Simulation summary

Within transition-state theory on rev-vdW-DF2//r2SCAN+rVV10 (no better than guessing on published processes), the initial uptake of MoCl5 after the inhibitor pyridine (100 Pa; a layer with a one-molecule gap in each cell wherever it stays) on bare Mo(110) versus AlN(0001), with NH2 on three in four of the top Al atoms and NH3 on the rest (precursor at 10 Pa) (remark: this method missed its lab check on sticking probabilities; first steps on ideal surfaces, not a film's selectivity; the limits are for a further step that takes 1 s or no time; this approach missed its lab check on selectivity; uptake on AlN may be too low; uptake on Mo(110) may be too high) is found to have a lower limit of log10 of the uptake rate on Mo(110) over that on AlN (550 °C) of 1.7 and a upper limit of log10 of the uptake rate on Mo(110) over that on AlN (550 °C) of 4.7.